- Ag3NbSe3Te (space group R3m): PET-OMAD-S (machine-learned potential) bulk elastic modulus 25 GPa
- Ga2ZnAgLa (space group I-4m2): PET-OMat-S (machine-learned potential) bulk elastic modulus 70 GPa
- ZnPdPtZr (space group I-4m2): PBEsol bulk elastic modulus 181 GPa
- Ba3SSe2 (space group P-3m1): PET-MAD-S 1.6 (machine-learned potential) bulk elastic modulus 41 GPa
- Ni2Nb (space group Immm): r²SCAN bulk elastic modulus 143 GPa
- SnPd5As (space group P4/mmm): PET-MAD-S 1.6 (machine-learned potential) bulk elastic modulus 138 GPa
- Ga4MgAgLa (space group P4/mmm): PET-OMAD-S (machine-learned potential) bulk elastic modulus 62 GPa
- InAuAg2 (space group P4/mmm): r²SCAN bulk elastic modulus 101 GPa